Within r2SCAN+rVV10, methoxo(methyl)bis(methylcyclopentadienyl)hafnium adsorbed on Si(100)-2×1:Cl, with a single Cl on every dimer atom (supercell area of 1.18 nm²) (remark: not checked against measurements) is found to have an E_ads of the molecule (negative = bound) of -0.63 eV.
Within transition-state theory on r2SCAN+rVV10, the reaction O-[C6H11]* + Hf(NMe2)4 → O-Hf(NMe2)3* + [C6H11]NMe2 (Hf(NMe2)4 = tetrakis(dimethylamido)hafnium) at a full inhibitor layer of 3-hexyne (bound by hexyne + H* → C6H11*; 3.1 per nm²) on TiN(111) covered by a complete O layer continuing the N sublattice, with H on one third of the O atoms (at a gas pressure of 10 Pa, in a 1.62 nm² simulation cell) (remark: not checked against measurements; from a constrained structure, not a true saddle; other bonds change too; with estimated vibrations) is found to have a base-10 logarithm of the Arrhenius A factor for reaction from the adsorbed precursor state in s⁻¹ at 250 °C of 9.9 and a log10 of the first-order rate constant for reaction of the adsorbed species, in s⁻¹, at 250 °C of -48.9.
Bis(ethylcyclopentadienyl)ruthenium adsorbed on a full inhibitor layer of acetic acid (bound by AcOH + OH* → C2H3O2* + H2O; 3.8 per nm²) on OH-terminated disordered RuO2 layer on Ru(0001) at 3.8 OH/nm², modelling native ruthenium oxide (supercell area of 1.57 nm²) was studied in rev-vdW-DF2//r2SCAN+rVV10 (remark: not checked against measurements; its electronic state is in doubt; one patch of a glass that a learned potential made), where its E_ads of the molecule (negative = bound) equals -0.93 eV.
Within transition-state theory on rev-vdW-DF2//r2SCAN+rVV10, the reaction C8H17S* + H2 → OctSH + H* at a full inhibitor layer of 1-octanethiol (bound by OctSH → C8H17S* + ½ H2; 5.9 per nm²) on clean Mo(110) (at a gas pressure of 10 Pa, in a 1.54 nm² simulation cell) (remark: r2SCAN+rVV10 missed its lab check on layers' densities and losses; a higher saddle may lie on the way) is found to have a log10 of the back-reaction rate constant in s⁻¹ at 250 °C of 9.2 and a log10 of the reactive sticking coefficient at 250 °C of -20.1.
The reaction MoCl5 → MoCl4* + Cl* at a full inhibitor layer of butylphosphonic acid (bound by BuPO3H2 → PC4H10O3* + H*; 2.8 per nm²) on wurtzite CoO(0001) with 5.7 bridging OH per nm² (a model of cobalt's native oxide) (1.40 nm² cell) was studied in optB88-vdW//r2SCAN+rVV10 (remark: not checked against measurements; from a constrained structure, not a true saddle; this method nearly closes the oxide's gap), where its transition-state energy referenced to the reactants at infinite separation equals -0.84 eV, its activation energy from the adsorbed state equals 1.16 eV and its ΔE‡ shift of the TS level by the inhibitor (inhibited − uninhibited, best site on each) equals 3.12 eV.
HfI4 adsorbed on a full inhibitor layer of (dimethylamino)trimethylsilane (bound by SiMe3(NMe2) + H* → SiC3H9* + C2H7N; 2.5 per nm²) on amorphous HfO2 surface bearing 6.7 OH groups per nm² (at a gas pressure of 10 Pa, in a 1.19 nm² simulation cell) was studied in transition-state theory on rev-vdW-DF2//r2SCAN+rVV10 (remark: not checked against measurements; one patch of a glass that a learned potential made; with estimated vibrations), where its log10 of the equilibrium fractional coverage by the intact molecule at 250 °C, ignoring reactions equals -9.0.
H2 adsorbed on AlN(0001), with NH2 on three in four of the top Al atoms and NH3 on the rest, carrying the product of Ru(chd)(CO)3 → Ru(chd)(CO)2* + CO (1.00 nm² cell) was studied in r2SCAN+rVV10 (remark: not checked against measurements; the polar slab has an unscreened field), where its E_ads of the molecule (negative = bound) equals -0.39 eV.
Within transition-state theory on ωB97M-V//r2SCAN+rVV10, the reaction N-H* + HfCl4 → N-HfCl3* + HCl at a full inhibitor layer of phenol (bound by phenol → C6H5O* + H*; 1.7 per nm²) on a-Si3N4 with 4.3 NH2/nm² and 4.3 NH/nm² (at a gas pressure of 10 Pa, in a 1.16 nm² simulation cell) (remark: not checked against measurements; its edge-sharing tetrahedra may be unusually reactive; one patch of a glass that a learned potential made; the slab has a lower form; with estimated vibrations) is found to have an Arrhenius activation energy referenced to the adsorbed state at 250 °C of 0.55 eV, a log10 of the first-order rate constant for reaction of the adsorbed species, in s⁻¹, at 250 °C of 7.8, a log10 of the back-reaction rate constant in s⁻¹ at 250 °C of 6.5, a k_B T² d ln k_des/dT for the gaseous product at 250 °C of 0.93 eV, a 250 °C desorption rate constant of the gaseous product, as log10(k/s⁻¹) of 6.8 and a log10 of the reactive sticking coefficient at 250 °C of 0.0.
Within transition-state theory on r2SCAN+rVV10, the reaction [C4H9S]* + Hf(NMe2)4 → NMe2* + [C4H9S]Hf(NMe2)3 (Hf(NMe2)4 = tetrakis(dimethylamido)hafnium) at a full inhibitor layer of butanethiol (bound by BuSH → C4H9S* + ½ H2; 7.0 per nm²), less one molecule per cell, on clean Rh(111) (at a gas pressure of 10 Pa, in a 0.99 nm² simulation cell) (remark: not checked against measurements; a surface atom is drawn up, over an unknown barrier; an inhibitor lifts off the surface, over an unknown barrier; from a constrained structure, not a true saddle; r2SCAN+rVV10's magnetism here may be an artefact; the reference layer relaxed to a lower form; with estimated vibrations) is found to have an Arrhenius activation energy referenced to the adsorbed state at 250 °C of 3.69 eV, a base-10 logarithm of the Arrhenius A factor for reaction from the adsorbed precursor state in s⁻¹ at 250 °C of 8.5, a log10 of the first-order rate constant for reaction of the adsorbed species, in s⁻¹, at 250 °C of -27.1 and a log10 of the reactive sticking coefficient at 250 °C of -41.1.
The reaction NiCp2 → C10H9Ni* + H* (by C-H scission; NiCp2 = bis(cyclopentadienyl)nickel) at a full inhibitor layer of aniline (bound by aniline → C6H6N* + ½ H2; 5.4 per nm²) on clean Cu(111) (at a gas pressure of 10 Pa, in a 1.48 nm² simulation cell) was studied in transition-state theory on r2SCAN+rVV10 (remark: not checked against measurements; a surface atom is drawn up, over an unknown barrier; from a constrained structure, not a true saddle; its electronic state is in doubt; the final products' energy is unknown; with estimated vibrations), where its log10(r_net / s⁻¹) per site at 150 °C, competing reactions neglected equals -31.9, its log10(r_net / s⁻¹) per site at 250 °C, competing reactions neglected equals -25.8 and its log10(r_net / s⁻¹) per site at 350 °C, competing reactions neglected equals -21.5.
The reaction C6H9* + H2 → BuCCH + H* at a full inhibitor layer of 1-hexyne (bound by BuCCH → C6H9* + ½ H2; 6.3 per nm²) on clean Ru(0001) (at a gas pressure of 10 Pa, in a 1.57 nm² simulation cell) was studied in transition-state theory on r2SCAN+rVV10 (remark: this method missed its lab check on layers' densities and losses; a higher saddle may lie on the way; a lower path may exist; the loss may only thin the layer), where its log10(r_net / s⁻¹) per site at 150 °C, competing reactions neglected equals -12.5, its log10(r_net / s⁻¹) per site at 250 °C, competing reactions neglected equals -9.6, its log10(r_net / s⁻¹) per site at 350 °C, competing reactions neglected equals -7.5 and its log10(r_net / s⁻¹) per site at 450 °C, competing reactions neglected equals -6.0.
The reaction O-[C3H9Si]* + Ir(MeCp)(chd) → O-Ir(chd)* + [C3H9Si]MeCp (Ir(MeCp)(chd) = (1,3-cyclohexadiene)(methylcyclopentadienyl)iridium) at a full inhibitor layer of (dimethylamino)trimethylsilane (bound by SiMe3(NMe2) + H* → SiC3H9* + C2H7N; 2.8 per nm²) on amorphous SiO2 with 4.1 OH per nm² (1.45 nm² cell, gas at 10 Pa) was studied in transition-state theory on ωB97M-V//r2SCAN+rVV10 (remark: not checked against measurements; from a constrained structure, not a true saddle; one patch of a glass that a learned potential made; the final products' energy is unknown; the slab has a lower form; with estimated vibrations), where its log10(r_net / s⁻¹) per site at 150 °C, competing reactions neglected equals -46.6, its log10(r_net / s⁻¹) per site at 250 °C, competing reactions neglected equals -38.0 and its log10(r_net / s⁻¹) per site at 350 °C, competing reactions neglected equals -32.1.
The reaction C9H13O3Si* + H2O → SiPh(OMe)3 + OH* at a full inhibitor layer of trimethoxy(phenyl)silane (bound by SiPh(OMe)3 → SiC9H13O3* + ½ H2; 1.3 per nm²) on bare W(110) (1.48 nm² cell) was studied in r2SCAN+rVV10 (remark: this method missed its lab check on layers' densities and losses; a higher saddle may lie on the way; crowded by its periodic images; some of the layer's molecules broke further as it was packed), where its transition-state energy referenced to the reactants at infinite separation equals -0.04 eV.
The reaction Ru(C5H5)(CO)2* + H2 → RuH(C5H5)(CO)2* + H* (with that H on an atom that held the fragment) on amorphous TiO2 with 4.1 OH per nm², carrying the product of O-H* + RuCpEt(CO)2 → O-Ru(C5H5)(CO)2* + C2H6 (1.46 nm² cell, gas at 10 Pa) was studied in transition-state theory on ωB97M-V//r2SCAN+rVV10 (remark: not checked against measurements; one patch of a glass that a learned potential made), where its Arrhenius activation energy referenced to the adsorbed state at 250 °C equals 1.25 eV, its log10 of the first-order rate constant for reaction of the adsorbed species, in s⁻¹, at 250 °C equals -0.3 and its log₁₀ of the forward reaction rate per surface site (s⁻¹) at 250 °C, back reaction ignored equals -8.0.
Within transition-state theory on optB88-vdW//r2SCAN+rVV10, the reaction MoH(C5H5)2* + H2 → MoH2(C5H5)2* + H* (with that H on an atom that held the fragment, and then MoC10H12 leaves to the gas) on amorphous Ta2O5 surface with an OH density of 4.7 nm⁻² and chemisorbed O-MoH(C5H5)2* formed when MoCp2H2 reacts at O-H* and releases H2 (at a gas pressure of 10 Pa, in a 1.27 nm² simulation cell) (remark: not checked against measurements; a lower path may exist; one patch of a glass that a learned potential made; the precursor's own reaction is doubtful; the slab has a lower form) is found to have an Arrhenius activation energy referenced to the adsorbed state at 250 °C of 1.12 eV, a log10 of the first-order rate constant for reaction of the adsorbed species, in s⁻¹, at 250 °C of 0.8, a log10 of the back-reaction rate constant in s⁻¹ at 250 °C of 2.9 and a log10 of the reactive sticking coefficient at 250 °C of -12.1.
The reaction HfCp(OMe)3 → Hf(C5H5)(OMe)2* + OMe* (HfCp(OMe)3 = (cyclopentadienyl)trimethoxohafnium) on clean c-TaN(100), distorted (supercell area of 1.54 nm²) was studied in RPBE//r2SCAN+rVV10 (remark: r2SCAN+rVV10 missed its lab check on barriers; a structure isn't fully relaxed; its electronic state is in doubt; the ideal slab's distortion is peculiar to this cell), where its activation energy from the adsorbed state equals 1.51 eV and its transition-state energy referenced to the reactants at infinite separation equals 0.22 eV.